Simulation summary

We ran r²SCAN on CaIrP in P213, no. 198 and found that its shear elastic modulus is 29.6 GPa, its Young's modulus E is 81.8 GPa, its Poisson ratio is 0.38, its D_calc is 7.40 g/cc, its bulk modulus under hydrostatic loading is 113 GPa and its universal anisotropy index A^U is 1.2.

We ran HSE on Cs2ZnTiSe4 in Fddd, no. 70 and found that its calculated smallest direct gap is 2.93 eV and its calculated energy gap including spin-orbit interaction is 2.92 eV.

We ran r²SCAN+U on Fe2(TeO3)3 (iron(III) tellurite) in Pnma, no. 62 and found that its volume is 13.3 Å3/atom.

When LaPdPtGa in P-6m2, no. 187 is calculated with r²SCAN, the total DOS at the Fermi energy calculated with SOC is 0.47 per eV per atom.